Simulation summary

compound	system	method	remark	result
La-doped 180° (010) domain wall (La on the Zr site) in the polar orthorhombic Pca2_1 phase of ZrO2	with the tetragonal pattern kept and the polar layers in register, charge -1, defect at (0, 0, 0) of the non-polar parent's cell, one defect per 54 Å² of wall, wall moving with oxygen staying in its cation tetrahedron	r2SCAN+rVV10	not checked against measurements; the wall slides freely from some places; uncorrected for its images' field, which can attract the wall	barrier to the wall stepping through the defect in the more favourable direction 0.156 eV; harder-direction activation barrier for a domain-wall step across the defect 0.161 eV; overall energy barrier for the domain wall to pass the defect, easier direction 0.306 eV; overall barrier to wall passage through the defect, higher-barrier direction 0.397 eV
Al in place of Hf at the 180° domain wall on (010) in polar orthorhombic (Pca21) HfO2	with the tetragonal pattern reversed and the polar layers in register, which is locally Pbca, charge -1, defect at (0, 0, 0) of the non-polar parent's cell, one defect per 53 Å² of wall, wall moving with oxygen crossing the cation plane	HSE06 on r2SCAN+rVV10 geometries	not checked against measurements; uncorrected for its images' field, which can attract the wall	barrier to the wall stepping through the defect in the more favourable direction 0.755 eV; harder-direction activation barrier for a domain-wall step across the defect 1.014 eV; overall energy barrier for the domain wall to pass the defect, easier direction 1.207 eV; overall barrier to wall passage through the defect, higher-barrier direction 1.212 eV
V_N at a (10-10) 180° domain wall in wurtzite AlN	the zigzag inversion boundary IDB*, charge +1, one defect per 93 Å² of wall, wall moving held flat	r2SCAN on r2SCAN+rVV10 geometries	not checked against measurements; uncorrected for its images' field, which can attract the wall	barrier to the wall stepping through the defect in the more favourable direction 2.679 eV; harder-direction activation barrier for a domain-wall step across the defect 2.935 eV; overall energy barrier for the domain wall to pass the defect, easier direction 3.343 eV; overall barrier to wall passage through the defect, higher-barrier direction 3.355 eV
Si_Hf–V_O complex at the 180° (010) domain wall in orthorhombic Pca2_1 HfO2	with the tetragonal pattern reversed and the polar layers in register, which is locally Pbca, charge 0, defect at (0, 0, 0) and (0.25, -0.25, 0.25) of the non-polar parent's cell, 3-fold O site, one defect per 53 Å² of wall, wall moving with oxygen crossing the cation plane	HSE06 on r2SCAN+rVV10 geometries	not checked against measurements	barrier to the wall stepping through the defect in the more favourable direction 0.461 eV; harder-direction activation barrier for a domain-wall step across the defect 0.972 eV; overall energy barrier for the domain wall to pass the defect, easier direction 1.803 eV; overall barrier to wall passage through the defect, higher-barrier direction 1.803 eV; domain-wall motion barrier without the defect, for the same wall area 0.930 eV
V_N at a (10-10) 180° domain wall in wurtzite GaN	the zigzag inversion boundary IDB*, charge +3, one defect per 99 Å² of wall, wall moving held flat	HSE06 on r2SCAN+rVV10 geometries	not checked against measurements; uncorrected for its images' field, which can attract the wall	barrier to the wall stepping through the defect in the more favourable direction 2.322 eV; harder-direction activation barrier for a domain-wall step across the defect 3.153 eV; overall energy barrier for the domain wall to pass the defect, easier direction 3.900 eV; overall barrier to wall passage through the defect, higher-barrier direction 3.956 eV
Sc-doped 180° (010) domain wall (Sc on the Hf site) in the polar orthorhombic Pca2_1 phase of Hf0.5Zr0.5O2	with the tetragonal pattern kept and the polar layers in register, cations ordered in planes that alternate along c, charge -1, defect at (0, 0, 0) of the non-polar parent's cell, one defect per 53 Å² of wall, wall moving with oxygen staying in its cation tetrahedron	r2SCAN on r2SCAN+rVV10 geometries	not checked against measurements; uncorrected for its images' field, which can attract the wall	barrier to the wall stepping through the defect in the more favourable direction 0.080 eV; harder-direction activation barrier for a domain-wall step across the defect 0.196 eV; overall energy barrier for the domain wall to pass the defect, easier direction 0.311 eV; overall barrier to wall passage through the defect, higher-barrier direction 0.311 eV
Mg on the Ga site at the 180° domain boundary on the (10-10) plane in wurtzite GaN	the zigzag inversion boundary IDB*, charge -1, one defect per 99 Å² of wall, wall moving held flat	HSE06 on r2SCAN+rVV10 geometries	not checked against measurements; uncorrected for its images' field, which can attract the wall	barrier to the wall stepping through the defect in the more favourable direction 3.373 eV; harder-direction activation barrier for a domain-wall step across the defect 3.565 eV; overall energy barrier for the domain wall to pass the defect, easier direction 3.545 eV; overall barrier to wall passage through the defect, higher-barrier direction 3.565 eV
H-doped 180° (010) domain wall (H on the O site) in the polar orthorhombic Pca2_1 phase of HfO2	with the tetragonal pattern reversed and the polar layers in register, which is locally Pbca, charge +1, defect at (0.25, 0.75, 0.25) of the non-polar parent's cell, 3-fold O site, one defect per 53 Å² of wall, wall moving with oxygen crossing the cation plane	HSE06 on r2SCAN+rVV10 geometries	not checked against measurements; uncorrected for its images' field, which can attract the wall	barrier to the wall stepping through the defect in the more favourable direction 0.883 eV; harder-direction activation barrier for a domain-wall step across the defect 0.978 eV; overall energy barrier for the domain wall to pass the defect, easier direction 1.090 eV; overall barrier to wall passage through the defect, higher-barrier direction 1.092 eV
La on the Ga site at the 180° domain boundary on the (21-30) plane in wurtzite GaN	an IDB* with a kink every 2½ cells, whose step moves those kinks, charge 0, one defect per 87 Å² of wall	r2SCAN on r2SCAN+rVV10 geometries	not checked against measurements	barrier to the wall stepping through the defect in the more favourable direction 0.815 eV; harder-direction activation barrier for a domain-wall step across the defect 0.843 eV; overall energy barrier for the domain wall to pass the defect, easier direction 1.327 eV; overall barrier to wall passage through the defect, higher-barrier direction 1.410 eV; domain-wall motion barrier without the defect, for the same wall area 1.135 eV
Sc on the Al site at the 180° domain boundary on the (21-30) plane in wurtzite AlN	an IDB* with a kink every 2½ cells, whose step moves those kinks, at -2% biaxial strain across the polar axis, charge 0, one defect per 81 Å² of wall	PBEsol on r2SCAN+rVV10 geometries	not checked against measurements	barrier to the wall stepping through the defect in the more favourable direction 0.999 eV; harder-direction activation barrier for a domain-wall step across the defect 1.013 eV; overall energy barrier for the domain wall to pass the defect, easier direction 1.249 eV; overall barrier to wall passage through the defect, higher-barrier direction 1.264 eV; domain-wall motion barrier without the defect, for the same wall area 1.161 eV
Ca-doped 180° (010) domain wall (Ca on the Hf site) in the polar orthorhombic Pca2_1 phase of Hf0.5Zr0.5O2	with the tetragonal pattern reversed and the polar layers in register, which is locally Pbca, cations ordered in planes that alternate along c, charge -2, defect at (0, 0, 0) of the non-polar parent's cell, one defect per 53 Å² of wall, wall moving with oxygen crossing the cation plane	LDA on r2SCAN+rVV10 geometries	not checked against measurements; uncorrected for its images' field, which can attract the wall	barrier to the wall stepping through the defect in the more favourable direction 0.833 eV; harder-direction activation barrier for a domain-wall step across the defect 0.896 eV; overall energy barrier for the domain wall to pass the defect, easier direction 0.879 eV; overall barrier to wall passage through the defect, higher-barrier direction 0.938 eV
La in place of Hf at the 180° domain wall on (100) in polar orthorhombic (Pca21) HfO2	with the tetragonal pattern kept and the polar layers in register, charge -1, defect at (0.5, 0, 0.5) of the non-polar parent's cell, one defect per 51 Å² of wall, wall moving with oxygen staying in its cation tetrahedron	HSE06 on r2SCAN+rVV10 geometries	not checked against measurements; the fixed cell favours places midway through a step; depends on the cell's width; uncorrected for its images' field, which can attract the wall	barrier to the wall stepping through the defect in the more favourable direction 0.015 eV; harder-direction activation barrier for a domain-wall step across the defect 0.017 eV; overall energy barrier for the domain wall to pass the defect, easier direction 0.428 eV; overall barrier to wall passage through the defect, higher-barrier direction 0.430 eV
Gd on the Al site at the 180° domain boundary on the (21-30) plane in wurtzite AlN	an IDB* with a kink every 2½ cells, whose step moves those kinks, charge 0, one defect per 82 Å² of wall	r2SCAN+rVV10	not checked against measurements	barrier to the wall stepping through the defect in the more favourable direction 0.791 eV; harder-direction activation barrier for a domain-wall step across the defect 0.830 eV; overall energy barrier for the domain wall to pass the defect, easier direction 1.174 eV; overall barrier to wall passage through the defect, higher-barrier direction 1.202 eV; domain-wall motion barrier without the defect, for the same wall area 1.025 eV
Ta in place of Hf paired with N in place of O at the 180° domain wall on (010) in polar orthorhombic (Pca21) Hf0.5Zr0.5O2	with the tetragonal pattern reversed and the polar layers in register, which is locally Pbca, cations ordered in planes that alternate along c, charge 0, defect at (0, 0, 0) and (0.25, -0.25, -0.25) of the non-polar parent's cell, 3-fold O site, one defect per 53 Å² of wall, wall moving with oxygen crossing the cation plane	r2SCAN on r2SCAN+rVV10 geometries	not checked against measurements	barrier to the wall stepping through the defect in the more favourable direction 0.802 eV; harder-direction activation barrier for a domain-wall step across the defect 1.110 eV; overall energy barrier for the domain wall to pass the defect, easier direction 0.802 eV; overall barrier to wall passage through the defect, higher-barrier direction 1.147 eV; domain-wall motion barrier without the defect, for the same wall area 0.774 eV
Ca in place of Al at the 180° domain wall on (10-10) in wurtzite AlN	the zigzag inversion boundary IDB*, charge -1, one defect per 93 Å² of wall, wall moving held flat	LDA on r2SCAN+rVV10 geometries	not checked against measurements; uncorrected for its images' field, which can attract the wall	barrier to the wall stepping through the defect in the more favourable direction 3.000 eV; harder-direction activation barrier for a domain-wall step across the defect 3.317 eV; overall energy barrier for the domain wall to pass the defect, easier direction 3.271 eV; overall barrier to wall passage through the defect, higher-barrier direction 3.317 eV
a vacancy of O at the 180° domain wall on (110) in polar orthorhombic (Pca21) Hf0.5Zr0.5O2	with the tetragonal pattern reversed and the polar layers in register, cations ordered in planes that alternate along c, charge +2, defect at (0.25, 0.25, 0.25) of the non-polar parent's cell, 4-fold O site, one defect per 74 Å² of wall, wall moving with oxygen crossing the cation plane	HSE06 on r2SCAN+rVV10 geometries	not checked against measurements; depends on the cell's width; a lower path may be missing; uncorrected for its images' field, which can attract the wall	barrier to the wall stepping through the defect in the more favourable direction 0.540 eV; harder-direction activation barrier for a domain-wall step across the defect 0.592 eV; overall energy barrier for the domain wall to pass the defect, easier direction 0.540 eV; overall barrier to wall passage through the defect, higher-barrier direction 0.592 eV
vacant O site at the 180° domain wall lying in the (010) plane of the polar o-phase (Pca2₁) of HfO2	with the tetragonal pattern kept and the polar layers in register, charge +2, defect at (0.25, 0.75, 0.25) of the non-polar parent's cell, 3-fold O site, one defect per 106 Å² of wall, wall moving with oxygen staying in its cation tetrahedron	LDA on r2SCAN+rVV10 geometries	not checked against measurements; a lower form on the path isn't counted; no true barrier, as the top lies below an end in this method; uncorrected for its images' field, which can attract the wall	barrier to the wall stepping through the defect in the more favourable direction -0.021 eV; harder-direction activation barrier for a domain-wall step across the defect -0.020 eV
O on the N site at the 180° domain boundary on the (10-10) plane in wurtzite AlN	the zigzag inversion boundary IDB*, charge +1, one defect per 93 Å² of wall, wall moving held flat	PBEsol on r2SCAN+rVV10 geometries	not checked against measurements; uncorrected for its images' field, which can attract the wall	barrier to the wall stepping through the defect in the more favourable direction 2.676 eV; harder-direction activation barrier for a domain-wall step across the defect 2.877 eV; overall energy barrier for the domain wall to pass the defect, easier direction 3.002 eV; overall barrier to wall passage through the defect, higher-barrier direction 3.027 eV
Ca on the Ga site at the 180° domain boundary on the (21-30) plane in wurtzite GaN	an IDB* with a kink every 2½ cells, whose step moves those kinks, charge -1, one defect per 87 Å² of wall	LDA on r2SCAN+rVV10 geometries	not checked against measurements; uncorrected for its images' field, which can attract the wall	barrier to the wall stepping through the defect in the more favourable direction 0.874 eV; harder-direction activation barrier for a domain-wall step across the defect 0.887 eV; overall energy barrier for the domain wall to pass the defect, easier direction 1.377 eV; overall barrier to wall passage through the defect, higher-barrier direction 1.485 eV
Li in place of Al at the 180° domain wall on (11-20) in wurtzite AlN	the armchair inversion boundary, charge -2, one defect per 107 Å² of wall, wall moving held flat	LDA on r2SCAN+rVV10 geometries	not checked against measurements; uncorrected for its images' field, which can attract the wall	barrier to the wall stepping through the defect in the more favourable direction 1.601 eV; harder-direction activation barrier for a domain-wall step across the defect 1.601 eV; overall energy barrier for the domain wall to pass the defect, easier direction 2.086 eV; overall barrier to wall passage through the defect, higher-barrier direction 2.086 eV
Gd in place of Hf at the 180° domain wall on (100) in polar orthorhombic (Pca21) HfO2	with the tetragonal pattern kept and the polar layers in register, charge -1, defect at (0, 0, 0) of the non-polar parent's cell, one defect per 51 Å² of wall, wall moving with oxygen staying in its cation tetrahedron	r2SCAN on r2SCAN+rVV10 geometries	not checked against measurements; the fixed cell favours places midway through a step; depends on the cell's width; uncorrected for its images' field, which can attract the wall	barrier to the wall stepping through the defect in the more favourable direction 0.007 eV; harder-direction activation barrier for a domain-wall step across the defect 0.008 eV; overall energy barrier for the domain wall to pass the defect, easier direction 0.423 eV; overall barrier to wall passage through the defect, higher-barrier direction 0.428 eV
tetragonal PbTiO3 with an oxygen vacancy at a 180° domain wall on the (100) plane	with a and b clamped to SrTiO3, charge +2, defect at (0.5, 0, 0.5) of the non-polar parent's cell, one defect per 65 Å² of wall, wall moving held flat	r2SCAN on r2SCAN+rVV10 geometries	not checked against measurements; uncorrected for its images' field, which can attract the wall	barrier to the wall stepping through the defect in the more favourable direction 0.437 eV; harder-direction activation barrier for a domain-wall step across the defect 0.437 eV; overall energy barrier for the domain wall to pass the defect, easier direction 0.567 eV; overall barrier to wall passage through the defect, higher-barrier direction 0.568 eV
tetragonal Fe-doped PbTiO3 with the Fe_Ti–V_O pair sitting at its 180° (100) domain wall	with a and b clamped to SrTiO3, charge +1, defect at (0.5, 0.5, 0.5) and (0.5, 0, 0.5) of the non-polar parent's cell, one defect per 65 Å² of wall, wall moving held flat	LDA on r2SCAN+rVV10 geometries	not checked against measurements; uncorrected for its images' field, which can attract the wall; may not be converged with the cell's length	barrier to the wall stepping through the defect in the more favourable direction 0.259 eV; harder-direction activation barrier for a domain-wall step across the defect 0.262 eV; overall energy barrier for the domain wall to pass the defect, easier direction 0.644 eV; overall barrier to wall passage through the defect, higher-barrier direction 0.648 eV
Gd-doped 180° (100) domain wall (Gd on the Hf site) in the polar orthorhombic Pca2_1 phase of Hf0.5Zr0.5O2	with the tetragonal pattern reversed and the polar layers in register, cations ordered in planes that alternate along c, charge -1, defect at (0, 0, 0) of the non-polar parent's cell, one defect per 51 Å² of wall, wall moving with oxygen crossing the cation plane	HSE06 on r2SCAN+rVV10 geometries	not checked against measurements; uncorrected for its images' field, which can attract the wall	barrier to the wall stepping through the defect in the more favourable direction 0.019 eV; harder-direction activation barrier for a domain-wall step across the defect 0.232 eV; overall energy barrier for the domain wall to pass the defect, easier direction 0.316 eV; overall barrier to wall passage through the defect, higher-barrier direction 0.330 eV
Mg on the Al site at the 180° domain boundary on the (21-30) plane in wurtzite AlN	an IDB* with a kink every 2½ cells, whose step moves those kinks, at -2% biaxial strain across the polar axis, charge -1, one defect per 81 Å² of wall	LDA on r2SCAN+rVV10 geometries	not checked against measurements; uncorrected for its images' field, which can attract the wall	barrier to the wall stepping through the defect in the more favourable direction 1.094 eV; harder-direction activation barrier for a domain-wall step across the defect 1.104 eV; overall energy barrier for the domain wall to pass the defect, easier direction 1.370 eV; overall barrier to wall passage through the defect, higher-barrier direction 1.402 eV
N-doped 180° (010) domain wall (N on the O site) in the polar orthorhombic Pca2_1 phase of Hf0.5Zr0.5O2	with the tetragonal pattern reversed and the polar layers in register, which is locally Pbca, cations ordered in planes that alternate along c, at +1% biaxial strain across the polar axis, charge -1, defect at (0.25, 0.25, 0.25) of the non-polar parent's cell, 4-fold O site, one defect per 53 Å² of wall, wall moving with oxygen crossing the cation plane	LDA on r2SCAN+rVV10 geometries	not checked against measurements; uncorrected for its images' field, which can attract the wall	barrier to the wall stepping through the defect in the more favourable direction 0.801 eV; harder-direction activation barrier for a domain-wall step across the defect 0.805 eV; overall energy barrier for the domain wall to pass the defect, easier direction 0.862 eV; overall barrier to wall passage through the defect, higher-barrier direction 0.875 eV
Nb in place of Hf at the 180° domain wall on (100) in polar orthorhombic (Pca21) HfO2	with the tetragonal pattern kept and the polar layers in register, charge +1, defect at (0, 0, 0) of the non-polar parent's cell, one defect per 51 Å² of wall, wall moving with oxygen staying in its cation tetrahedron	HSE06 on r2SCAN+rVV10 geometries	not checked against measurements; the fixed cell favours places midway through a step; depends on the cell's width; uncorrected for its images' field, which can attract the wall	barrier to the wall stepping through the defect in the more favourable direction 0.585 eV; harder-direction activation barrier for a domain-wall step across the defect 0.586 eV; overall energy barrier for the domain wall to pass the defect, easier direction 0.585 eV; overall barrier to wall passage through the defect, higher-barrier direction 0.586 eV
N in place of O at the 180° domain wall on (100) in tetragonal PbTiO3	with a and b clamped to SrTiO3, charge -1, defect at (0.5, 0, 0.5) of the non-polar parent's cell, one defect per 65 Å² of wall, wall moving held flat	r2SCAN+rVV10	not checked against measurements; uncorrected for its images' field, which can attract the wall	barrier to the wall stepping through the defect in the more favourable direction 0.314 eV; harder-direction activation barrier for a domain-wall step across the defect 0.314 eV; overall energy barrier for the domain wall to pass the defect, easier direction 0.360 eV; overall barrier to wall passage through the defect, higher-barrier direction 0.361 eV
N-doped 180° (010) domain wall (N on the O site) in the polar orthorhombic Pca2_1 phase of HfO2	with the tetragonal pattern reversed and the polar layers in register, which is locally Pbca, charge -1, defect at (0.25, 0.75, 0.25) of the non-polar parent's cell, 3-fold O site, one defect per 53 Å² of wall, wall moving with oxygen crossing the cation plane	PBEsol on r2SCAN+rVV10 geometries	not checked against measurements; uncorrected for its images' field, which can attract the wall	barrier to the wall stepping through the defect in the more favourable direction 0.801 eV; harder-direction activation barrier for a domain-wall step across the defect 0.846 eV; overall energy barrier for the domain wall to pass the defect, easier direction 0.855 eV; overall barrier to wall passage through the defect, higher-barrier direction 0.890 eV
Be on the Al site at the 180° domain boundary on the (11-20) plane in wurtzite AlN	the armchair inversion boundary, charge -1, one defect per 107 Å² of wall, wall moving held flat	r2SCAN+rVV10	not checked against measurements; uncorrected for its images' field, which can attract the wall	barrier to the wall stepping through the defect in the more favourable direction 1.936 eV; harder-direction activation barrier for a domain-wall step across the defect 1.936 eV; overall energy barrier for the domain wall to pass the defect, easier direction 2.169 eV; overall barrier to wall passage through the defect, higher-barrier direction 2.187 eV
Li in place of Zn at the 180° domain wall on (21-30) in wurtzite ZnO	an IDB* with a kink every 2½ cells, whose step moves those kinks, charge -1, one defect per 89 Å² of wall	LDA on r2SCAN+rVV10 geometries	not checked against measurements; uncorrected for its images' field, which can attract the wall	barrier to the wall stepping through the defect in the more favourable direction 0.482 eV; harder-direction activation barrier for a domain-wall step across the defect 0.482 eV; overall energy barrier for the domain wall to pass the defect, easier direction 0.582 eV; overall barrier to wall passage through the defect, higher-barrier direction 0.611 eV
As on the N site at the 180° domain boundary on the (10-10) plane in wurtzite GaN	the zigzag inversion boundary IDB*, charge 0, one defect per 99 Å² of wall, wall moving held flat	HSE06 on r2SCAN+rVV10 geometries	not checked against measurements	barrier to the wall stepping through the defect in the more favourable direction 3.522 eV; harder-direction activation barrier for a domain-wall step across the defect 3.598 eV; overall energy barrier for the domain wall to pass the defect, easier direction 3.721 eV; overall barrier to wall passage through the defect, higher-barrier direction 3.747 eV; domain-wall motion barrier without the defect, for the same wall area 3.425 eV